Formula  Case  Functional  Remark  Result
amorphous In-Ga-Zn oxide (In:Ga:Zn = 1:3:6)  Zn atom (bonded to 4 O; 3.76 Å from the defect) at an O vacancy holding one H (charge +1; as H on metal; the missing O was bonded to 1 In, 1 Ga and 2 Zn; nearest metals Ga at 1.9 Å, Zn at 2.0 Å, Zn at 2.4 Å, In at 2.8 Å and Zn at 3.6 Å)  r2SCAN meta-GGA  not checked against measurements; a learned potential made the glass; without the cell's charged background, about 0.2 eV higher per unit of positive charge; with the core hole its sign may differ  initial-state Zn 1s core-level shift (CLS) from the mean Zn binding energy in the defect-free film 0.18 eV; defect-induced initial-state shift in the Zn 1s binding energy of the same atom 0.04 eV
substitutional W on the Ta site in amorphous Ta₇₅Si₂₅  mean of the per-site values  RPBE on r2SCAN geometries  not checked against measurements; a learned potential made the glass; sites were chosen for an easy hop of the host's atom  defect-pair binding energy with a neighbouring V_Ta (positive: attractive, negative: repulsive) -0.11 eV; barrier to jump into a neighbouring Ta vacancy 0.91 eV; vacancy-assisted diffusion activation energy measured from the Ta self-diffusion value (difference of migration barriers, less the binding to the vacancy) 0.57 eV
amorphous indium-gallium oxide (1:1 In:Ga)  In atom (neighbours O at 2.05, 2.09, 2.13, 2.18 and 2.20 Å; nearest metal In at 3.35 Å; 4.28 Å from the defect) at an O vacancy (charge +1; the missing O was bonded to 3 Ga; nearest metals Ga at 2.0 Å, Ga at 2.0 Å, Ga at 2.4 Å, In at 3.4 Å and Ga at 3.7 Å)  LAK on r2SCAN geometries  a learned potential made the glass; it may ionize in a larger cell; this form is never the stable one in HSE06  N_s↑ − N_s↓ in the atom's PAW sphere 0.002 electrons; p-orbital spin population in the atom's PAW sphere 0.000 electrons; d-orbital spin population in the atom's PAW sphere 0.000 electrons
Gd–Ge co-doped polar o-phase ZrO₂ (Pca2_1) with Gd on 6.25% and Ge on 3.12% of cation sites, compensated by vacancies on 1.56% of O sites  unstressed, one Zr₂₉Gd₂GeO₆₃ SQS, uniform polarization inversion, polar → tetragonal → reversed polar  r2SCAN+rVV10  -  mean anion travel with respect to the cation sublattice 0.474 Å; average effective charge carried by an anion during switching -1.99 e
Pd–Br bond scission on electron attachment to gas-phase PdBr giving Pd⁻ and neutral Br  -  r2SCAN-D4//ωB97X-D3(BJ)  not checked against measurements; includes a large, rough spin-orbit shift  reaction threshold energy from thermochemistry at 0 K 2.02 eV
layered hexagonal (held flat) AlN with compensating vacancies on 2.08% of the cation sites and compensating vacancies on 2.08% of the N sites  fully relaxed Al₄₇N₄₇ supercell  r2SCAN+rVV10  -  cell length a 3.298 Å; unit-cell dimension along the c axis 4.132 Å
gaseous NiHCl  -  PBE0-D3(BJ)  -  broken-symmetry singlet–triplet energy difference, E(BS singlet) − E(triplet) 50.9 kJ/mol
amorphous TiO₂ with 4.1×10¹⁴ OH/cm²  reaction Ru(tmm)(CO)3 → Ru(tmm)(CO)2* + CO (Ru(tmm)(CO)3 = tricarbonyl(trimethylenemethane)ruthenium) at a full inhibitor layer of acetylacetone (enol) (bound by Hacac + OH* → C5H7O2* + H2O; 2.0 per nm²), supercell area of 1.46 nm²  optB88-vdW//r2SCAN+rVV10  not checked against measurements; one patch of a glass that a learned potential made  reaction energy from the separated reactants to the adsorbed products 0.19 eV; ΔE, separated reactants → separated products 0.48 eV